DFT results

[DFT (r2SCAN)] fluorine substituting for oxygen in amorphous indium gallium zinc oxide (In:Ga:Zn = 1:2:1), charge +1, as a fluoride ion, with F bonded to Ga at 1.86 Å, In at 2.15 Å, Zn at 2.29 Å (remark: a learned potential made the glass): highest harmonic LVM wavenumber of the defect in a rigid host = 515 cm^-1, q_Bader of that F = -0.80 e
[r²SCAN+rVV10] atomic O adsorbed on fluorinated bixbyite In2O3(111), with 3.4 bridging F per nm², coverage 0.56 per nm² (remark: a bond of the surface opens): adsorbate net charge from Bader analysis = -0.68 e, vacuum level shift upon adsorption = 0.12 eV, absolute Hirshfeld spin moment of the adsorbate = 0.00 μ_B
[optB86b-vdW on r²SCAN geometries] TaC in Fm-3m, Cu migration by the vacancy mechanism, on Ta's site, paired with a vacancy of Ta (remark: the same calculation in r2SCAN missed its lab check): extrinsic diffusion activation energy (fixed vacancy concentration) = 4.27 eV
[r²SCAN+rVV10] ZrO2 in the monoclinic P21/c phase with cation-site fractions of 6.25% Gd and 6.25% Ga and a compensating O-site vacancy fraction of 3.12%, stress-free, one quasi-random Zr28Gd2Ga2O62 cell: CN_eff(Gd) = 6.8, average first-shell bond length of Gd = 2.311 Å, CN_eff(Zr) = 6.5, average first-shell bond length of Zr = 2.134 Å, CN_eff(Ga) = 4.6, average first-shell bond length of Ga = 1.957 Å
[r²SCAN molecular dynamics] Si3N4, primary knock-on silicon atom, β-Si3N4 structure, bonded to 4 N, 182-atom cell at 0 K, kicked about 3° off [11-20], 25° from pointing at a bonded neighbour, on a line that passes 0.7 Å from the N atom 1.6 Å ahead: maximum displacement of the primary knock-on atom after a recoil of 39.1 eV = 2.57 Å, maximum displacement of the primary knock-on atom after a recoil of 42.8 eV = 2.74 Å
[rev-vdW-DF2//r²SCAN+rVV10] amorphous SiO2 with a methylated surface, used as a model of SiOCH, having 2.8 Si-CH3 and 1.4 OH per square nanometer, reaction O-H* + Ru(EtCp)(dmpd) → O-Ru(dmpd)* + EtCpH (Ru(EtCp)(dmpd) = (2,4-dimethylpentadienyl)(ethylcyclopentadienyl)ruthenium), 1.45 nm² cell (remark: r2SCAN+rVV10 missed its lab check on barriers; one patch of a glass that a learned potential made; the slab may have a lower form): activation energy Ea referenced to the adsorbed state = 1.66 eV, TS energy relative to separated reactants = 0.84 eV
[DD-RSH-CAM] HfO2 in Pca21, Au on Hf's site: highest stable charge state = 1 e, lowest stable charge state = -3 e
[HSE06 on r²SCAN geometries] amorphous InGaZnO4, Zn atom (bonded to 4 O; 2.29 Å from the defect) at interstitial H (charge -1; as H on metal; nearest metals Ga at 1.5 Å, Zn at 2.3 Å, Ga at 2.5 Å, Ga at 2.9 Å and Zn at 3.0 Å) (remark: such values missed their lab check; a learned potential made the glass; the structure isn't a minimum in HSE06; usually not the lowest form at this charge): ⁶⁷Zn quadrupole coupling constant (C_Q) = 12.8 MHz
[transition-state theory on optB88-vdW//r²SCAN+rVV10] clean TiN (100) facet, (1-ethyl-1,4-cyclohexadiene)(ethylbenzene)ruthenium adsorbed on a full inhibitor layer of ethanol (bound by EtOH → C2H5O* + ½ H2; 6.7 per nm²), less one molecule per cell,, 1.78 nm² cell, gas at 10 Pa (remark: not checked against measurements; its electronic state is in doubt; with estimated vibrations): log10 θeq of the intact molecule at 250 °C, neglecting reactions = -6.7
[rev-vdW-DF2] reaction Ru(dmpd)2(g) + 39 O3(g) → Ru(s) + 14 CO2(g) + 39 O2(g) + 11 H2O(g), dmpd: 2,4-dimethylpentadienyl (remark: this method missed its lab check, putting depositions too far uphill): electronic energy of reaction = -132.05 eV, Gibbs free energy of reaction at 200 °C and 1 bar partial pressure of each gas = -148.14 eV, Gibbs free energy of reaction at 300 °C and 1 bar partial pressure of each gas = -151.63 eV, Gibbs free energy of reaction at 400 °C and 1 bar partial pressure of each gas = -155.03 eV
[LC-ωPBE-D3(BJ)/SMD//B3LYP-D4] Si-O bond cleavage in Si(OH)F2-OH by HF in aqueous solution, 3 further explicit waters, etchant at 1 mol/L, associative path (remark: this method missed its lab check): Gibbs free energy of activation ΔG‡ at 25 °C for the greatest climb from the reactants or any previously reached minimum = 34.7 kJ mol⁻¹, base-10 logarithm of the per-bond Eyring rate in s⁻¹ at 25 °C and an etchant concentration of 1 mol L⁻¹ = 6.7
[DFT (PBEsol)] fcc ScH2: unit-cell edge length a = 4.726 Å [lab value: a = 4.785 Å (cubic)]